1. MnAlSi [P4/mmm]: r²SCAN+rVV10 energy separation between the highest and second-highest valence bands at the VBM k-point 0.62 eV, minimum energy spacing between the highest and second-highest valence bands near the band edge 0.51 eV, energy separation between the VBM and the opposite-spin valence band edge 0.00 eV
2. Mg2InPN4 [Pmn21]: a calculation of effective masses (r²SCAN on HSE06's structure, without spin-orbit coupling) energy separation between the highest and second-highest valence bands at the VBM k-point 0.61 eV
3. tetragonal magnesium dihydride: a calculation of effective masses (r²SCAN on HSE06's structure, without spin-orbit coupling) energy separation between the highest and second-highest valence bands at the VBM k-point 1.79 eV
4. Sr2CdH4F2 [I4/mmm]: r2SCAN meta-GGA (remark: or more) energy separation between the highest and second-highest valence bands at the VBM k-point 3.00 eV